Calculated properties

the reaction Rh(CH2CHCH2)3* + O* → Rh(CH2CHCH2)2(CH2CHCH)* + OH* on Rh(111)
functional: harmonic transition-state theory on optB88-vdW//rev-vdW-DF2
remark: the same calculation in rev-vdW-DF2 missed its lab check on barriers; a lower path, on which other bonds change too, may exist
log10 of the forward rate constant in s⁻¹ (200 °C, per site at unit coverages): 6.1
log10 of the forward rate constant in s⁻¹ (300 °C, per site at unit coverages): 7.3
log10 of the forward rate constant in s⁻¹ (400 °C, per site at unit coverages): 8.2
log10 of the backward rate constant in s⁻¹ (300 °C, per site at unit coverages): -9.9

scission of surface-bound Mo(C6H6)(CO)3 into surface-bound Mo(CO)3 and C6H6 on Mo(110) predosed with O to 11.4 atoms/nm², cell cross-section 1.75 nm^2
functional: harmonic transition-state theory on rev-vdW-DF2
remark: this method missed its lab check on clean surfaces' barriers; the layer rearranges into a higher form than its reference, and a lower one may exist; the layer has a lower arrangement that the search missed; the surface itself rearranges; only an estimate, as no saddle converged
log10 of the forward rate constant in s⁻¹ (200 °C): -13.5
log10 of the forward rate constant in s⁻¹ (300 °C): -8.8
log10 of the forward rate constant in s⁻¹ (400 °C): -5.5
log10 of the backward rate constant in s⁻¹ (300 °C, per site at unit coverages): -8.3

CH2CH* + O* -> CH2C* + OH* on Ru (0001)
functional: harmonic transition-state theory on optB88-vdW//rev-vdW-DF2
remark: the same calculation in rev-vdW-DF2 missed its lab check on barriers
log10 of the forward rate constant in s⁻¹ (200 °C, per site at unit coverages): 0.1
log10 of the forward rate constant in s⁻¹ (300 °C, per site at unit coverages): 2.4
log10 of the forward rate constant in s⁻¹ (400 °C, per site at unit coverages): 4.1
log10 of the backward rate constant in s⁻¹ (300 °C, per site at unit coverages): 3.8

the reaction Ir(EtCp)* + O* → Ir(cyclo[C(CHCH3)CHCHCHCH])* + OH* on Ir(111)
functional: harmonic transition-state theory on optB88-vdW//rev-vdW-DF2
remark: the same calculation in rev-vdW-DF2 missed its lab check on barriers
log10 of the forward rate constant in s⁻¹ (200 °C, per site at unit coverages): 1.1
log10 of the forward rate constant in s⁻¹ (300 °C, per site at unit coverages): 3.1
log10 of the forward rate constant in s⁻¹ (400 °C, per site at unit coverages): 4.6
log10 of the backward rate constant in s⁻¹ (300 °C, per site at unit coverages): 7.9